| Compound | Case | Method | Remark | Log10 of the desorption rate constant in s⁻¹ (200 °C) | Log10 of the desorption rate constant in s⁻¹ (300 °C) | Log10 of the desorption rate constant in s⁻¹ (400 °C) |
|---|---|---|---|---|---|---|
| adsorbed AlCl on Mo(321) | - | detailed balance with unit sticking on rev-vdW-DF2 | this method missed its lab check on binding energies | -21.6 | -15.0 | -10.4 |
| adsorbed AlH₃ on Ru(0001) | - | detailed balance with unit sticking on rev-vdW-DF2 | this method missed its lab check on binding energies | -22.3 | -15.6 | -11.0 |
| MoCl₅ bound to the silicon-terminated (101̄1) face of hexagonal-phase MoSi₂ | - | detailed balance with unit sticking on rev-vdW-DF2 | this method missed its lab check on binding energies; the surface itself rearranges | -12.7 | -7.2 | -3.4 |
| AlFI₂(ads) on NiAl(110) with Al/Ni termination | - | detailed balance with unit sticking on RPBE//rev-vdW-DF2 | the same calculation in rev-vdW-DF2 missed its lab check on binding energies; a bond is so stretched that an adsorbate may be little more than its pieces; some starts fell apart, so it may be short-lived | 7.1 | 8.9 | 10.1 |
| SiCl₃I on Si-terminated RhSi(011) in the MnP structure, indexed with b < a < c | - | detailed balance with unit sticking on optB88-vdW//rev-vdW-DF2 | the same calculation in rev-vdW-DF2 missed its lab check on binding energies | 9.2 | 10.4 | 11.2 |
| C2H4 adsorbed on Si/Ti-terminated C54-TiSi2(131) (axes a < b < c) | - | detailed balance with unit sticking on rev-vdW-DF2 | this method missed its lab check on binding energies | 3.5 | 5.9 | 7.6 |
| HF(ads) on Ti₅Si₃(0001) with Si/Ti termination | - | detailed balance with unit sticking on RPBE//rev-vdW-DF2 | the same calculation in rev-vdW-DF2 missed its lab check on binding energies; the program warned about an electronic state | 12.2 | 12.6 | 12.9 |
| adsorbed SiCl₂(CH₃)₂ on W(110) | - | detailed balance with unit sticking on optB88-vdW//rev-vdW-DF2 | the same calculation in rev-vdW-DF2 missed its lab check on binding energies | 9.0 | 10.2 | 11.0 |
| Ru(acac)3 adsorbed on Ru/Si-terminated CsCl-type RuSi(110) | acac: acetylacetonate | detailed balance with unit sticking on rev-vdW-DF2 | this method missed its lab check on binding energies | 10.1 | 12.3 | 13.9 |
| TaBr₅ on Al-terminated Al₃Ta(110) | - | detailed balance with unit sticking on r²SCAN+rVV10//rev-vdW-DF2 | the same calculation in rev-vdW-DF2 missed its lab check on binding energies | -9.8 | -5.1 | -1.8 |
| atomic F adsorbed on Si-terminated NiSi2(111) | - | detailed balance with unit sticking on optB88-vdW//rev-vdW-DF2 | the same calculation in rev-vdW-DF2 missed its lab check on binding energies | -42.5 | -32.5 | -25.6 |
| I adatom on Ni(111) | - | detailed balance with unit sticking on rev-vdW-DF2 | this method missed its lab check on binding energies | -19.5 | -13.6 | -9.5 |
| adsorbed ZnF₂ on Ir(111) | - | detailed balance with unit sticking on RPBE//rev-vdW-DF2 | the same calculation in rev-vdW-DF2 missed its lab check on binding energies | 7.9 | 9.0 | 9.8 |
| Al(CH₃)BrCl(ads) on Al₃Sc(111) with Al/Sc termination | - | detailed balance with unit sticking on optB88-vdW//rev-vdW-DF2 | the same calculation in rev-vdW-DF2 missed its lab check on binding energies; some starts fell apart, so it may be short-lived | -2.2 | 1.1 | 3.4 |
| AlF₂I(ads) on CoAl(110) with Al/Co termination | - | detailed balance with unit sticking on rev-vdW-DF2 | this method missed its lab check on binding energies; a pose with a barely broken bond is lower; some starts fell apart, so it may be short-lived | -1.9 | 1.5 | 3.8 |
| TiI₄ on Al-terminated Al₃Ti(110) | - | detailed balance with unit sticking on rev-vdW-DF2 | this method missed its lab check on binding energies | -7.6 | -3.3 | -0.3 |
| CHCCHO adsorbed on Co(0001) | - | detailed balance with unit sticking on optB88-vdW//rev-vdW-DF2 | the same calculation in rev-vdW-DF2 missed its lab check on binding energies | -14.8 | -8.9 | -4.8 |
| CH3N(CH3)CHO adsorbed on Cu(111) | - | detailed balance with unit sticking on rev-vdW-DF2 | this method missed its lab check on binding energies | 10.5 | 11.5 | 12.1 |
| RhF6 adsorbed on Al/Rh-terminated RhAl(110) | - | detailed balance with unit sticking on optB88-vdW//rev-vdW-DF2 | the same calculation in rev-vdW-DF2 missed its lab check on binding energies; some starts fell apart, so it may be short-lived | -45.1 | -34.6 | -27.2 |
| HI adsorbed on Si-terminated TiSi(210) (axes b < c < a) | - | detailed balance with unit sticking on rev-vdW-DF2 | this method missed its lab check on binding energies | 8.3 | 9.4 | 10.1 |
| Al(CH3)Cl2 adsorbed on Al/Ir-terminated IrAl(110) | - | detailed balance with unit sticking on RPBE//rev-vdW-DF2 | the same calculation in rev-vdW-DF2 missed its lab check on binding energies | 8.2 | 9.7 | 10.8 |
| WCl₅(ads) on Si-terminated WSi₂(112), tetragonal phase | - | detailed balance with unit sticking on optB88-vdW//rev-vdW-DF2 | the same calculation in rev-vdW-DF2 missed its lab check on binding energies | -11.7 | -6.5 | -2.9 |
| CH3NCHC(CH2)OH adsorbed on Ni-terminated δ-Ni2Si(100) (axes b < a < c) | - | detailed balance with unit sticking on rev-vdW-DF2 | this method missed its lab check on binding energies | -3.1 | 0.6 | 3.2 |
| MoO₂Br on Si-terminated Mo₃Si(110) | - | detailed balance with unit sticking on rev-vdW-DF2 | this method missed its lab check on binding energies | -27.2 | -19.1 | -13.5 |
| iPr-dad adsorbed on Si-terminated CoSi2(111) | iPr-dad: 1,4-diisopropyl-1,4-diazabutadiene | detailed balance with unit sticking on optB88-vdW//rev-vdW-DF2 | the same calculation in rev-vdW-DF2 missed its lab check on binding energies | -5.6 | -1.1 | 2.1 |
| NH3 adsorbed on Ni/Si-terminated NiSi(010) (axes b < a < c) | - | detailed balance with unit sticking on rev-vdW-DF2 | this method missed its lab check on binding energies | 5.1 | 7.0 | 8.2 |
| HCN on Si-terminated TaSi₂(101̄2) | - | detailed balance with unit sticking on RPBE//rev-vdW-DF2 | the same calculation in rev-vdW-DF2 missed its lab check on binding energies | 4.8 | 7.0 | 8.5 |
| Rh(hfac)(CO)2 adsorbed on Rh(111) | hfac: hexafluoroacetylacetonate | detailed balance with unit sticking on optB88-vdW//rev-vdW-DF2 | the same calculation in rev-vdW-DF2 missed its lab check on binding energies | -16.9 | -10.5 | -6.1 |
| CH₃CCH adsorbed at the (011) face of IrSi with Si termination (axis convention b < a < c) | - | detailed balance with unit sticking on r²SCAN+rVV10//rev-vdW-DF2 | the same calculation in rev-vdW-DF2 missed its lab check on binding energies | -8.4 | -3.9 | -0.7 |
| cyclo[C(CH3)(SiH3)CHCHCHCH] adsorbed on Sc/Si-terminated ScSi(010) (axes c < a < b) | - | detailed balance with unit sticking on r²SCAN+rVV10//rev-vdW-DF2 | the same calculation in rev-vdW-DF2 missed its lab check on binding energies; the program warned about an electronic state | -5.3 | -1.2 | 1.7 |
| surface-bound CO on aluminum-terminated θ-CuAl₂(001) | - | detailed balance with unit sticking on rev-vdW-DF2 | this method missed its lab check on binding energies | 8.5 | 9.9 | 10.9 |
| Ti(CH₃)Cl₃(ads) on TiN(100) with N/Ti termination | - | detailed balance with unit sticking on rev-vdW-DF2 | this method missed its lab check on binding energies | -16.8 | -10.6 | -6.3 |